{"formula": "zircon-type HfSiO4", "case": "La-on-Hf substitution next to a La-on-Hf substitution, charge 0, spin 1, about C1 symmetry, nucleus: Si with 4 O at 1.59 to 1.65 Å, 1.65 Å from the atom with the most spin", "xc": "HSE06", "remark": "the defect's images may have set the spin's place", "site spin magnetisation (Voronoi-cell integration) [electrons]": -0.009, "s-projected spin magnetization within the atom's PAW sphere [electrons]": -0.003, "site-projected net spin of p character (PAW sphere) [electrons]": -0.007}
{"formula": "ZB GaAs", "case": "As-on-Ga antisite defect next to a Ga-on-As antisite defect, charge -1, spin 1/2, about C3v symmetry, nucleus: As with 4 Ga at 2.45 to 2.46 Å, 3.93 Å from the atom with the most spin, mean of 6 alike", "xc": "DD-PBE0 on HSE06 geometries", "remark": "this charge is never the stable one", "site spin magnetisation (Voronoi-cell integration) [electrons]": 0.015}
{"formula": "4H-SiC", "case": "Ga-on-Si substitution next to H in an interstitial position, 4H polytype, charge -1, spin 1/2, on the quasi-cubic site of Si, about Cs symmetry, nucleus: C with 4 Si at 1.88 to 1.91 Å, 2.3 Å from the atom with the most spin", "xc": "r²SCAN on HSE06 geometries", "remark": "this charge is never the stable one", "site spin magnetisation (Voronoi-cell integration) [electrons]": 0.039}
{"formula": "diamond-cubic Ge", "case": "C-vacancy complex, at the measured lattice, charge -1, spin 1/2, about Cs symmetry, nucleus: Ge with 1 C at 1.99 Å and 3 Ge at 2.48 to 2.51 Å, 1.99 Å from the atom with the most spin, mean of 3 alike", "xc": "PBEsol on HSE06 geometries", "remark": "sensitive to the k-mesh", "site spin magnetisation (Voronoi-cell integration) [electrons]": 0.003}